Task: estimate the HSE06+D3 result for (CH4ON2)2(As4O6) (P-4m2, tetragonal).
Answer: volume 18.5 Å³ per atom

Q: What does r2SCAN+U give for Li10Ni7Co3O20 (C2/m, monoclinic)?
A: The volume is 8.3 Å³ per atom.